Task: estimate the r2SCAN on HSE06 geometries result for an interstitial O atom next to an interstitial H atom in beta-Si$_3$N$_4$ (charge 0, spin 1/2, about C1 symmetry, nucleus: N with 3 Si at 1.75 to 1.77 Å, 2.16 Å from the atom with the most spin) (remark: this charge is never the stable one; in a test radical the isotropic part was over 25% off the all-electron value).
Answer: ¹⁴N isotropic hyperfine coupling constant 26.3 MHz and ¹⁴N anisotropic hyperfine constant b (A∥ = a + 2b) 18.2 MHz

Q: What does r2SCAN+rVV10 give for the removal of one surface atom as GeH2(g) on bare buckled-dimer Ge(100), p(2×2) cell, following hydrogen adsorption to 9.4 × 10¹⁴ cm⁻² (in-plane supercell area: 1.28 nm2) (remark: not checked against measurements; a rebuilt layer, which a real surface needn't reach; an upper bound)?
A: The energy cost of removal at the easiest site found, with any ligands abstracted from the surface is 4.00 eV.

Q: What does r²SCAN give for dissolved Al in MoN [Pnma] (rich limits set by the pure elements or spontaneous vacancies, ignoring other compounds) (remark: this method missed its lab check; the perfect host can distort, which makes this less sure; this route is in doubt)?
A: The equilibrium activation energy for diffusion by the Mo vacancy mechanism, relative to its most stable site (Mo-rich limit) is 3.37 eV and the N-rich equilibrium activation enthalpy of diffusion via V_Mo, with its most stable site as the zero of energy is 2.34 eV.

Q: What does ωB97X-D3(BJ) give for the reactant complex of the gas-phase oxidative addition Rh(acac) + H2O → RhH(acac)(OH) (triplet; acac: acetylacetonate) (remark: a ground state's spin is unsure)?
A: The ΔS with respect to the free reactants at 298 K and 1 bar is -127.9 J/(mol K).

Q: What does GGA-PBEsol give for w-Zn$_{0.67}$Mg$_{0.33}$O with 4.17% Sn and 4.17% compensating vacancies on the cation sublattice (zero external stress, random alloy modelled by one Zn$_{28}$Mg$_{16}$Sn$_2$O$_{48}$ SQS, no domain walls) (remark: the same calculation in r2SCAN+rVV10 missed its lab check; functionals disagree widely)?
A: The d$_{33}$ is 70.4 pm/V and the piezoelectric strain coefficient d33,f of a laterally clamped film, along c is 26.45 pm/V.

Q: What does r2SCAN-D4//ωB97X-D3(BJ) give for the formation of the AsFCl⁺/F⁻ ion pair in electron collisions with free AsF$_2$Cl molecules (remark: not checked against measurements)?
A: The 0 K thermochemical threshold energy is 10.31 eV.

Q: What does PBEsol + transition-state theory with r2SCAN vibrations give for interstitial Al in Al3Ta [I4/mmm] (D022 structure) (remark: the same calculation in r2SCAN missed its lab check on diffusion in compounds)?
A: The log10 D$_d$ ∥ c (defect diffusivity in cm²/s, T = 300 °C) is -15.7.

Q: What does r²SCAN give for an interstitial H atom next to As on the Ga site in ZB GaAs (charge +1, atom: Ga with 4 As at 2.44 to 2.50 Å, 4.0 Å from the defect)?
A: The ground-state Bader charge of Ga is 0.66 e and the change in Ga Bader charge relative to the perfect crystal is -0.01 e.

Q: What does PBE0-D3(BJ)/SMD//B3LYP-D4 give for the aqueous cleavage of the In-O bond of InF2(H2O)-OIn(OH)2(H2O) (a cluster model of In2O3) by HF (3 further explicit waters, etchant at 1 mol/L, a path on which the metal first binds the new group) (remark: this method missed its lab check; the change with temperature is unreliable; the metal has fewer neighbors than in many solids, so may react far more easily than its film; the metal may hold too few waters; ωB97M-V's barriers on metals are below measured ones; forms with a further bridge, which can be much lower, were left out)?
A: The log10 of the reaction rate per bond in 1/s from the Eyring equation at 80 °C with 1 M etchant is 6.3.

Task: estimate the a mean-field microkinetic model on rev-vdW-DF2 (worse than guessing on published processes) result for IrAl-on-IrAl(110) thermal ALD (Al/Ir-terminated starting surface, IrCl(CO)$_3$ pulse, then Al(CH$_3$)$_2$Cl pulse, then H$_2$ pulse) (doses: 10 Pa for 2 s then 100 Pa for 10 s then 100 Pa for 10 s, with 5 s purges) (remark: this model missed its lab check; growth from the precursor alone may be false; the model has no sink for the precursor's carbon, so any that stays limits growth; saturation is unsure, as dense layers rebuild the surface; self-limited growth, off the film's composition).
Answer: net per-cycle Al growth at 200 °C 5.3 atoms/nm² and net per-cycle Ir growth at 200 °C 18 atoms/nm²

Task: estimate the rev-vdW-DF2 result for the cyclo[CH(SiI$_3$)CHCHCHCH](a) → cyclo[CH(SiI$_2$)CHCHCHCH](a) + I(a) step on a NiSi$_2$(111) slab with Si termination (remark: not checked against measurements).
Answer: ΔE of reaction with adsorbates at infinite separation -1.00 eV

Q: What does r²SCAN give for an In atom (bonded to 6 O; to 5 O without the defect; 3.14 Å from the defect) at interstitial H (charge +1; as a hydroxyl; nearest metals In at 2.8 Å, Zn at 2.9 Å, In at 3.0 Å, Zn at 3.0 Å and In at 3.1 Å) in reduced-density amorphous InGaZnO$_4$ (ρ = 5.24 g cm⁻³) (remark: such values missed their lab check, which had only other elements; a learned potential made the glass; includes a lasting rearrangement of the glass)?
A: The indium-115 quadrupolar coupling C_Q is -210 MHz and the η (EFG) is 0.83.